Calculated properties

compound, space group, case, functional, remark, result
amorphous InGaZnO4 surface with OH at an areal density of 6.9 nm⁻², -, "C atom (bonded to 3 H and N; one of 2 alike) of intact adsorbed (3-dimethylaminopropyl)dimethylindium, 0.86 nm⁻² coverage", HSE06 ΔSCF on r2SCAN+rVV10 geometries, "not checked against measurements; one small patch, and a learned potential made the glass; the surface is metastable, as it has a lower form; partly dissociated, with a bond stretched by over 18%; a bond of the surface opens", core-level C 1s binding-energy shift (relative to C bonded to 3 H and N in gaseous InMe2(dmp)) -1.17 eV
"amorphous Si3N4 (NH2: 4.3 nm⁻², NH: 4.3 nm⁻²)", -, "C atom (in C5HF6O2, which has no bond to the surface; bonded to 3 F and C; one of 2 alike) of reacted hexafluoroacetylacetone (enol) (split into C5HF6O2 (with no bond to the surface) and H (on N)), 0.86 nm⁻² coverage", r2SCAN ΔSCF on r2SCAN+rVV10 geometries, "not checked against measurements; one small patch, and a learned potential made the glass; the surface is metastable, as it has a lower form; other products may be lower", "C 1s chemical shift relative to C bonded to 3 F and C in gas-phase Hhfac, mean of 2 such atoms -2.85 eV; initial-state part of the C 1s shift (relative to C bonded to 3 F and C in gaseous Hhfac, a mean over 2 such atoms) -1.82 eV; final-state (screening) part of the C 1s shift (relative to C bonded to 3 F and C in gaseous Hhfac, a mean over 2 such atoms) -1.03 eV"
hydroxylated w-ZnO(0001) with a bridging OH coverage of 5.6 nm⁻², -, "C atom (in CH4GaO; bonded to 3 H and Ga) of the adsorbed product of the step O-GaMe2* + H2O → O-GaMe(OH)* + CH4 (earlier: GaMe3 binds at O-H and loses Me as CH4), 0.92 nm⁻² coverage", r2SCAN ΔSCF on r2SCAN+rVV10 geometries, not checked against measurements; the slab has an unscreened polarization field; the product may have lower forms, "C 1s binding energy shift with respect to C bound to 3 H and one Ga in gaseous trimethylgallium -2.04 eV; ΔEi of the C 1s level w.r.t. C bonded to 3 H and Ga in gaseous GaMe3 -1.02 eV; ΔEFS(C 1s) vs. C(3 H, Ga) in GaMe3(g) -1.02 eV"
Ru(0001)-(2×2) with 0.25 ML of O in hcp sites, -, "C atom (bonded to 3 H and C; 2.9 Å above the adsorbate-free surface's top heavy atom; one of 2 alike) of intact adsorbed SiH2(NEt2)2, 0.57 nm⁻² coverage", RPBE ΔSCF on r2SCAN+rVV10 geometries, "not checked against measurements; partly dissociated, with a bond stretched by over 18%; at best metastable, as a reacted form is lower; a bond of the surface opens", "core-level C 1s binding-energy shift (relative to C bonded to 3 H and C in gaseous SiH2(NEt2)2, after adding the adsorbate-free surface's work function) -0.06 eV"
"GaN(10-10) with coadsorbed OH and H, one on each first-layer Ga and N atom, respectively", -, "C atom (in C8H25HfN4; bonded to 3 H and N; one of 8 alike) of reacted Hf(NMe2)4 (split into C6H18HfN3 (on O) and C2H7N (with H from the slab, with no bond to the surface)), 1.01 nm⁻² coverage", r2SCAN ΔSCF on r2SCAN+rVV10 geometries, not checked against measurements; other products may be lower, "carbon 1s core-electron binding-energy shift relative to C bonded to 3 H and N in gaseous Hf(NMe2)4, averaged over 8 such atoms -0.98 eV; initial-state effect on the C 1s CLBE shift, referenced to C bonded to 3 H and N in Hf(NMe2)4 vapor, mean over 8 such atoms -0.03 eV; final-state (screening) contribution to the C 1s core-level shift relative to C bonded to 3 H and N in gaseous Hf(NMe2)4, a mean over 8 such atoms -0.95 eV"
hydroxyl-covered monoclinic HfO2(-111) with OH densities of 2.3 nm⁻² (terminal) and 2.3 nm⁻² (bridging), -, "C atom (in C3H8AlO2; bonded to 3 H and C; one of 2 alike) of the adsorbed product of the step O-AlMe(OiPr)* + H2O → O-Al(OH)(OiPr)* + CH4 (earlier: AlMe2(OiPr) monomer binds at O-H and loses Me as CH4), 0.76 nm⁻² coverage", PBEsol ΔSCF on r2SCAN+rVV10 geometries, not checked against measurements; the product may have lower forms, ΔEB(C 1s) vs. C bonded to 3 H and C in AlMe2(OiPr)(g) -0.58 eV
bare GaAs(110), -, "C atom (bonded to 3 H and N; C-N 1.45 Å; one of 6 alike) of intact adsorbed Sn(NMe2)4, coverage 0.74 per nm²", r2SCAN ΔSCF on r2SCAN+rVV10 geometries, "not checked against measurements; partly dissociated, with a bond stretched by over 18%", "XPS chemical shift of C 1s relative to carbon bonded to 3 H and N in gaseous tetrakis(dimethylamino)tin -0.14 eV; C 1s core-electron binding-energy shift excluding final-state relaxation, relative to C coordinated by 3 H and N in gas-phase Sn(NMe₂)₄ 1.02 eV; final-state (screening) part of the C 1s shift relative to C bonded to 3 H and N in gaseous Sn(NMe2)4 -1.16 eV"
hydroxylated (-111) surface of monoclinic ZrO2 with 4.5 bridging OH groups per nm², -, "C atom (bonded to 3 H and N; the lower in binding energy of 2 such) of intact adsorbed 1,3-dimethylimidazol-2-ylidene, 0.75 nm⁻² coverage", r2SCAN ΔSCF on r2SCAN+rVV10 geometries, not checked against measurements; a bond of the surface opens, core-level C 1s binding-energy shift (relative to C bonded to 3 H and N in gaseous IMe) -0.85 eV; initial-state part of the C 1s shift (relative to C bonded to 3 H and N in gaseous IMe) 0.39 eV; final-state (screening) part of the C 1s shift (relative to C bonded to 3 H and N in gaseous IMe) -1.24 eV
bare Co(0001), -, "C atom (bonded to H and 2 C; one of 5 alike) of intact adsorbed MgCp2, coverage 1.19 per nm²", r2SCAN ΔSCF on r2SCAN+rVV10 geometries, "not checked against measurements; partly dissociated, with a bond stretched by over 18%; at best metastable, as a reacted form is lower", "core-level C 1s binding-energy shift (relative to C bonded to H, 2 C and Mg in gaseous MgCp2, after adding the adsorbate-free surface's work function) -0.72 eV; initial-state part of the C 1s shift (relative to C bonded to H, 2 C and Mg in gaseous MgCp2, after adding the adsorbate-free surface's work function) 1.73 eV; final-state (screening) part of the C 1s shift (relative to C bonded to H, 2 C and Mg in gaseous MgCp2, after adding the adsorbate-free surface's work function) -2.45 eV"
bare Pt(111), -, "C atom (bonded to H and 2 O) of intact adsorbed HCOOH, coverage 0.94 per nm²", r2SCAN ΔSCF on r2SCAN+rVV10 geometries, not checked against measurements, "work-function-corrected C 1s binding-energy shift (φ of the adsorbate-free surface added) relative to C coordinated by H and 2 O in the free HCOOH molecule -2.34 eV; initial-state part of the C 1s shift (relative to C bonded to H and 2 O in gaseous HCOOH, after adding the adsorbate-free surface's work function) 1.63 eV; final-state (screening) part of the C 1s shift (relative to C bonded to H and 2 O in gaseous HCOOH, after adding the adsorbate-free surface's work function) -3.97 eV"
"bare Ge(100), with buckled dimers (p(2×2))", -, "C atom (bonded to O, and to Ge of the surface) of intact adsorbed CO, coverage 0.78 per nm²", r2SCAN ΔSCF on r2SCAN+rVV10 geometries, "not checked against measurements; less sure, as electrons probably drifted into a level that the hole pulls down", ΔBE(C 1s) vs. C bonded to O in CO(g) -4.83 eV; final-state contribution to the C 1s core-level shift relative to C bonded to O in gas-phase CO -6.31 eV
HfZrO4, "Pc, monoclinic", "C_O-Y_Hf associate, polar orthorhombic phase, Hf and Zr in alternate (001) planes, charge +1, on the O site with 2 Zr at 2.04 to 2.16 Å and 1 Hf at 2.13 Å, atom: C with 2 O at 1.51 Å and 2 Zr at 2.12 to 2.24 Å, part of the defect", PBEsol ΔSCF on r2SCAN geometries, such values missed their lab check, C 1s core-level binding energy shift relative to substitutional C on the O site in charge state -2 4.89 eV
"hydroxylated α-cristobalite SiO2(101) (single silanols, 4.9 OH/nm²)", -, "C atom (in a molecule with no bond to the surface; bonded to 2 H and 2 C) of intact adsorbed Si(nPr)(OMe)3, 0.61 nm⁻² coverage", r2SCAN ΔSCF on r2SCAN+rVV10 geometries, not checked against measurements, core-level C 1s binding-energy shift (relative to C bonded to 2 H and 2 C in gaseous Si(nPr)(OMe)3) 0.63 eV; initial-state part of the C 1s shift (relative to C bonded to 2 H and 2 C in gaseous Si(nPr)(OMe)3) 1.10 eV; final-state (screening) part of the C 1s shift (relative to C bonded to 2 H and 2 C in gaseous Si(nPr)(OMe)3) -0.47 eV
Cu(111) (clean surface), -, "C atom (bonded to H and 2 C; one of 3 alike) of intact adsorbed pyridine, 1.14 nm⁻² coverage", r2SCAN ΔSCF on r2SCAN+rVV10 geometries, "not checked against measurements; a charge-transfer final state, so the main line may lie higher", "core-level C 1s binding-energy shift (relative to C bonded to H and 2 C in gaseous pyridine, a mean over 3 such atoms, after adding the adsorbate-free surface's work function) -0.90 eV; final-state (screening) part of the C 1s shift (relative to C bonded to H and 2 C in gaseous pyridine, a mean over 3 such atoms, after adding the adsorbate-free surface's work function) -2.46 eV"
polar-face SiO2/4H-SiC interface model 4, -, C atom (bonded to 1 H at 1.08 Å and 3 C at 1.62 to 1.66 Å; 1.2 Å from the defect's centre; 0.9 Å into the 4H-SiC from the interface at the Si face (0001) of 4H-SiC) at a regular C-C bond with added 2 F (charge -2; 0.2 Å into the amorphous SiO2 from the interface at the Si face (0001) of 4H-SiC) in a stack, r2SCAN ΔSCF on HSE06 geometries, atoms' shifts narrowly missed their lab check; one small model of the interface; the passivant doesn't stay bonded at the defect, ΔBE(C 1s) vs. the interior average of defect-free 4H-SiC 1.42 eV
amorphous Al2O3 with 7.2 F atoms/nm², -, "C atom (bonded to 3 F and C; one of 2 alike) of intact adsorbed hexafluoroacetylacetone (enol), 0.90 nm⁻² coverage", r2SCAN ΔSCF on r2SCAN+rVV10 geometries, "not checked against measurements; one small patch, and a learned potential made the glass; the surface is metastable, as it has a lower form", "C 1s chemical shift relative to C bonded to 3 F and C in gas-phase Hhfac, mean of 2 such atoms 0.08 eV; initial-state part of the C 1s shift (relative to C bonded to 3 F and C in gaseous Hhfac, a mean over 2 such atoms) 0.87 eV; final-state (screening) part of the C 1s shift (relative to C bonded to 3 F and C in gaseous Hhfac, a mean over 2 such atoms) -0.79 eV"
bare TiN (100) substrate, -, "C atom (bonded to 3 F, and to Ti of the surface) of intact adsorbed CF3, 0.86 nm⁻² coverage", RPBE ΔSCF on r2SCAN+rVV10 geometries, not checked against measurements, work-function-corrected C 1s binding energy shift vs. C with 4 bonded H neighbours in CH4 vapour (Φ of the adsorbate-free surface added) 1.14 eV
Pd(111) (clean surface), -, "C atom (in C2H5Al; bonded to 2 H, C and Al) of reacted AlEt3 (split into C2H5Al (on Pd) and 2 × C2H5 (on Pd)), 0.95 nm⁻² coverage", PBEsol ΔSCF on r2SCAN+rVV10 geometries, not checked against measurements; other products may be lower, "core-level C 1s binding-energy shift (relative to C bonded to 2 H, C and Al in gaseous AlEt3, after adding the adsorbate-free surface's work function) -0.56 eV"
Mo(110) surface with a 1/2 ML (2×1) oxygen overlayer in threefold sites, -, "C atom (in C12H10Co2O6; bonded to O, C and 2 Co) of reacted dicobalt hexacarbonyl tert-butylacetylene (rearranged), 0.55 nm⁻² coverage", RPBE ΔSCF on r2SCAN+rVV10 geometries, not checked against measurements; other products may be lower, "core-level C 1s binding-energy shift (relative to C bonded to O and Co in gaseous CCTBA, a mean over 6 such atoms, after adding the adsorbate-free surface's work function) -2.71 eV"
gaseous diethyl ether (Et2O), -, "C atom (bonded to 2 H, O and C; one of 2 alike), molecule in vacuo", all-electron r2SCAN ΔSCF on r2SCAN+rVV10 geometries, -, ΔBE(C 1s) vs. gas-phase CH4 (reference C bonded to 4 H) 1.13 eV
Si(111) surface with each outermost Si atom capped by one F atom, -, "C atom (bonded to H and 2 C; one of 3 alike) of intact adsorbed pyridine, 0.87 nm⁻² coverage", PBEsol ΔSCF on r2SCAN+rVV10 geometries, "not checked against measurements; an idealized termination; less sure, as electrons probably drifted into a level that the hole pulls down", "C 1s XPS binding-energy shift relative to C bonded to H and 2 C in pyridine vapour, averaged over 3 such atoms 0.98 eV"
4H-SiC, -, "Al_Si-H_i associate, 4H polytype, charge 0, on the Si site with 4 C at 1.88 to 1.89 Å, atom: C with 3 Si at 1.85 to 1.87 Å and 1 Al at 1.90 Å, 1.9 Å from the defect", PBEsol ΔSCF on r2SCAN geometries, such values missed their lab check, carbon 1s core-electron binding energy minus its value at the same site in the defect-free lattice -0.48 eV; C 1s core-level binding energy shift relative to the average over C sites in the perfect crystal -0.51 eV
C, Fd-3m, "Al on C's site next to S on C's site, charge +1, atom: C with 3 C at 1.52 to 1.54 Å and 1 S at 1.70 Å, 1.7 Å from the defect", PBEsol ΔSCF on r2SCAN geometries, such values missed their lab check; one k-point can split like atoms by about 0.3 eV, C 1s BE shift vs. pristine crystal 1.44 eV
W(110) surface with a 1/2 ML (2×1) oxygen overlayer in threefold sites, -, "C atom (in C2H5; bonded to 2 H and C, and to 2 W of the surface) of the adsorbed product of the step ZnEt2 → ZnEt* + Et*, 0.88 nm⁻² coverage", PBEsol ΔSCF on r2SCAN+rVV10 geometries, not checked against measurements; the product may have lower forms, C 1s core-level shift vs. C bonded to 3 H and C in gaseous DEZ (adsorbate-free surface work function added) -1.40 eV
h-BN, P63/mmc, "C on B's site next to a vacancy of B, at the measured lattice, charge -2, atom: C with 3 N at 1.28 to 1.43 Å, part of the defect", r2SCAN ΔSCF, "such values missed their lab check; less sure, as charge may have moved towards the hole", C 1s core-level binding energy shift relative to substitutional C on the N site in charge state -1 6.41 eV; final-state relaxation contribution to the C 1s BE shift (reference: C on the N sublattice at charge -1) 0.19 eV
Ir(111) (clean surface), -, "C atom (in C9H15Pt; bonded to H, 2 C and Pt, and to Ir of the surface; one of 2 alike) of the adsorbed product of the step Pt(MeCp)Me3 → C9H15Pt* + H* (Pt(MeCp)Me3 dissociates at a C-H bond of the ring's methyl), 0.98 nm⁻² coverage", r2SCAN ΔSCF on r2SCAN+rVV10 geometries, not checked against measurements; the product may have lower forms, "core-level C 1s binding-energy shift (relative to C bonded to H, 2 C and Pt in gaseous Pt(MeCp)Me3, C-C 1.43 Å, C-Pt 2.33 Å, after adding the adsorbate-free surface's work function) 0.23 eV; initial-state part of the C 1s shift (relative to C bonded to H, 2 C and Pt in gaseous Pt(MeCp)Me3, C-C 1.43 Å, C-Pt 2.33 Å, after adding the adsorbate-free surface's work function) 2.38 eV; final-state (screening) part of the C 1s shift (relative to C bonded to H, 2 C and Pt in gaseous Pt(MeCp)Me3, C-C 1.43 Å, C-Pt 2.33 Å, after adding the adsorbate-free surface's work function) -2.15 eV"
bare In0.5Ga0.5As (110) substrate, -, "C atom (bonded to 2 H, C and S) of intact adsorbed EtSH, 0.69 nm⁻² coverage", r2SCAN ΔSCF on r2SCAN+rVV10 geometries, not checked against measurements; the alloy is an ordered stand-in, "C 1s CLS relative to C bonded to 2 H, C and S in gas-phase ethanethiol -1.00 eV; initial-state part of the C 1s shift (relative to C bonded to 2 H, C and S in gaseous EtSH) 0.94 eV; final-state (screening) part of the C 1s shift (relative to C bonded to 2 H, C and S in gaseous EtSH) -1.94 eV"
Ti(0001) (clean surface), -, "C atom (in C5H7O; bonded to 2 C, and to 3 Ti of the surface) of reacted acetylacetone (enol) (split into C5H7O (on Ti), O (on Ti) and H (on Ti)), 0.84 nm⁻² coverage", RPBE ΔSCF on r2SCAN+rVV10 geometries, not checked against measurements; other products may be lower, "core-level C 1s binding-energy shift (relative to C bonded to O and 2 C in gaseous Hacac, 1.25, 1.43 and 1.50 Å from its heavy neighbours, after adding the adsorbate-free surface's work function) -4.70 eV"
clean NiSi(010) surface (indexed in Pnma with b as the shortest axis), -, "C atom (bonded to N and 3 C) of intact adsorbed Ta(NtBu)(NEt2)3, 0.44 nm⁻² coverage", RPBE ΔSCF on r2SCAN+rVV10 geometries, "not checked against measurements; the thin slab distorts; the surface is metastable, as it has a lower form; the hole is probably overscreened in this small cell; a charge-transfer final state, so the main line may lie higher", "core-level C 1s binding-energy shift (relative to C bonded to N and 3 C in gaseous Ta(NtBu)(NEt2)3, after adding the adsorbate-free surface's work function) 0.44 eV"
hydroxylated hexagonal La2O3(0001) (10.0 OH/nm²), -, "C atom (in C8H24N4Ta; bonded to 3 H and N; one of 8 alike) of the adsorbed product of the step O-H* + Ta(NMe2)5 → O-Ta(NMe2)4* + HNMe2, 0.83 nm⁻² coverage", r2SCAN ΔSCF on r2SCAN+rVV10 geometries, "not checked against measurements; one of several forms of this termination; the surface is metastable, as it has a lower form; the product may have lower forms; a little less sure, as it converged slowly", "C 1s BE shift, ref. C bonded to 3 H and N in gaseous Ta(NMe2)5 -1.33 eV; final-state (screening) part of the C 1s shift (relative to C bonded to 3 H and N in gaseous Ta(NMe2)5) -0.84 eV"
amorphous Ta2O5 surface with OH at an areal density of 4.7 nm⁻², -, "C atom (in C7H12NOZr; bonded to 3 H and N; one of 2 alike) of the adsorbed product of the step O-Zr(C5H5)(NMe2)2* + H2O → O-Zr(C5H5)(NMe2)(OH)* + HNMe2 (earlier: ZrCp(NMe2)3 binds at O-H and loses NMe2 as HNMe2), 0.79 nm⁻² coverage", HSE06 ΔSCF on r2SCAN+rVV10 geometries, "not checked against measurements; one small patch, and a learned potential made the glass; the surface is metastable, as it has a lower form; the product may have lower forms", C 1s binding energy shift with respect to C bound to 3 H and one N in gas-phase CpZr(NMe2)3 -0.31 eV